| Crystal | Symmetry | Case | Theory | Remark | Result |
|---|---|---|---|---|---|
| trigonal PdSeS | P3m1 | substitutional chlorine on the sulfur site (Cl_S), substituted fraction x = 1/9 | r2SCAN+D3(BJ) | - | substitution energy -0.26 eV |
| anti-CdI2-type Ta2C | - | substitutional indium on the tantalum site (In_Ta), substituted fraction x = 1/18 | DFT-r2SCAN | - | density of electronic states g(E) within roughly 0.4 eV on either side of the Fermi level 0.266 states/eV per atom |
| hexagonal Ta2NbVN4 (tantalum niobium vanadium nitride) | P-6m2 | substitutional iron on the vanadium site (Fe_V), substituted fraction x = 1/4 | PBEsol+DMFT | - | highest long-lived on-site d-electron moment in the paramagnetic (PM) phase 3.824 μB; largest equal-time local magnetic moment of any d shell 3.962 μB |
| hexagonal ordered Hf0.75Zr0.25N | P6_3/mmc | substitutional bismuth on the hafnium site (Bi_Hf) (site 1 of 2), 16.7% Bi doping | OFR2 | - | density of electronic states g(E) within roughly 0.4 eV on either side of the Fermi level 0.211 states/eV per atom |
| Pb6SnSSe6 | Cm | neutral Pb vacancy (site 4 of 6), 42-atom cell, from the pure elements | optB86b-vdW | doubtful: it includes the strain energy of another functional's geometry | formation energy E_f 2.11 eV |
| monoclinic Fe2Pd8Au intermetallic | C2/m | (1 1 0) surface, slab thickness = 11.2 Å | EAM (force field) | - | surface energy per unit area 1.78 J m⁻² |
| trigonal Cs2SnCl6 (cesium tin chloride) | P-3m1 | - | r2SCAN+SOC | - | average electron effective mass 0.79 mₑ |
| rhombohedral Bi2AsSe | R-3m | neutral bismuth vacancy defect (Vac_Bi), relative to the pure elements, supercell of 28 atoms | vdW-DF3-opt2 | doubtful: it includes the strain energy of another functional's geometry | formation energy E_f -0.03 eV |
| tetragonal WMo8 intermetallic | I4/mmm | neutral antisite tungsten on the molybdenum sublattice (W_Mo) (next to 8 Mo), W-rich case, periodic cell with 27 atoms | DFT-r2SCAN | - | formation energy E_f 0.00 eV |
| cubic BaSrCaFeO6 | F-43m | - | DFT-HSE06 | - | density of electronic states g(E) within roughly 0.4 eV on either side of the Fermi level 0.260 states/eV per atom; spin polarisation near the Fermi level -99.73 %; maximum spin magnetic moment on a single atom 2.629 μB |
| tetragonal Ba2Mg4Sn3Sb (barium magnesium tin antimonide) | P-4m2 | substitutional bismuth on the antimony site (Bi_Sb), substituted fraction x = 1/4 | BEEF-vdW | doubtful | density of electronic states g(E) within roughly 0.4 eV on either side of the Fermi level 0.244 states/eV per atom |
| monoclinic KSn2S4 (potassium tin sulfide) | Cm | - | PET-MAD-S 1.6 (machine-learned potential) | - | average volume per atom 29.5 Å³/atom |
| parkerite-type Rh3Bi2Se2 | - | - | HISS | doubtful: this method may have relaxed the cell to another structure than the given one | density of electronic states g(E) within roughly 0.4 eV on either side of the Fermi level 0.232 states/eV per atom |
| Cu3AsSe4 | I-42m | Ta substituting for Cu (site 2 of 2), 1 in 15 | DFT-r2SCAN | - | substitution energy -0.64 eV |
| Nb4Ru5Ni | C2/m | (100) surface, 13.4 Å film | DFT-PBEsol | - | density of electronic states g(E) within roughly 0.2 eV on either side of the Fermi level 0.771 states/eV per atom |
| tetragonal La2Y4Sn3O2 (lanthanum yttrium tin oxide) | I4/mmm | - | MACE-MPA-0 (machine-learned potential) | without LO-TO splitting | highest phonon wavenumber at q = 0 (without LO–TO splitting) 306 cm⁻¹ |
| monoclinic BaSnS3 (barium tin sulfide) | C2/m | - | DFT-PBEsol | - | average volume per atom 27.6 Å³/atom |
| tetragonal Pb3SnSe4 (lead tin selenide) | I4/mmm | (1 0 0) surface, slab thickness = 9.1 Å | DFT-HSE06 | - | calculated smallest valence-to-conduction band gap at the same k-point 0.858 eV |
| tetragonal Ta5Pd intermetallic | P4/mmm | (1 0 1) surface, slab thickness = 12.4 Å | DFT-r2SCAN | - | surface energy per unit area 2.66 J m⁻² |
| ScSbSe | P4/nmm | (110) surface, 10.7 Å film | DFT-r2SCAN | - | nearest-neighbor distance averaged over all atoms 2.726 Å; distance between the top and bottom atomic planes of the slab 8.339 Å; minimum distance between any two atoms 2.562 Å |
| rhombohedral Mn2Ag13Bi6O18 (manganese silver bismuth oxide) | R3m | dopants close together | DFT-HSE06 | - | density of electronic states g(E) within roughly 0.4 eV on either side of the Fermi level 0.081 states/eV per atom; spin polarisation near the Fermi level 3.73 %; total magnetic moment per cell 5 μB; maximum spin magnetic moment on a single atom 2.249 μB |
| cubic Hf4O (hafnium oxide) | Pm-3m | substitutional titanium on the hafnium site (Ti_Hf) (14-fold site), substituted fraction x = 1/32 | DFT-PBEsol | - | density of electronic states g(E) within roughly 0.4 eV on either side of the Fermi level 0.752 states/eV per atom |
| hexagonal ZrTiCSe | P6_3mc | neutral carbon vacancy defect (Vac_C), 32-atom supercell | MS0 | - | density of electronic states g(E) within roughly 0.4 eV on either side of the Fermi level 0.409 states/eV per atom |
| orthorhombic SrZnO2 (strontium zinc oxide) | Pnma | (1 0 0) surface, slab thickness = 5.8 Å | DFT-HSE06 | - | IP 6.02 eV |
| monoclinic Ti6Zn5CoN2 (titanium zinc cobalt nitride) | Cm | dopants close together | DFT-r2SCAN | - | density of electronic states g(E) within roughly 0.4 eV on either side of the Fermi level 0.682 states/eV per atom; pair interaction energy (negative = attractive) -0.290 eV |
| tetragonal BeAg2SnS4 (beryllium silver tin sulfide) | I-42m | substitutional bismuth on the tin site (Bi_Sn), substituted fraction x = 1/4 | DFT-HSE06 | doubtful: it includes the strain energy of another functional's geometry | substitution energy 1.65 eV |
| tetragonal Sr2Ag2NiO2Se2 | I4/mmm | - | DFT-HSE06 | doubtful | calculated band gap 0.52 eV |
| trigonal MoCo3Si5 (molybdenum cobalt silicide) | P3m1 | (11-20) surface, slab thickness = 7.5 Å | DFT (LDA) | - | density of electronic states g(E) within roughly 0.2 eV on either side of the Fermi level 0.515 states/eV per atom |
| orthorhombic CrIr intermetallic | Pmma | (1 0 0) surface, slab thickness = 8.3 Å | SevenNet-l3i5 (machine-learned potential) | - | surface energy per unit area 2.69 J m⁻² |
| orthorhombic In3Te (indium telluride) | Pnma | (0 0 1) surface, slab thickness = 9.7 Å | DFT-HSE06 | doubtful | density of electronic states g(E) within roughly 0.2 eV on either side of the Fermi level 0.360 states/eV per atom |
| 211 MAX phase V2AlC | - | substitutional copper on the vanadium site (Cu_V), substituted fraction x = 1/16 | rVV10 | - | density of electronic states g(E) within roughly 0.4 eV on either side of the Fermi level 0.565 states/eV per atom |
| tetragonal ordered RuGe0.25Si0.75 | P4/mmm | - | DFT-r2SCAN | - | enthalpy of formation -0.53 eV atom⁻¹ |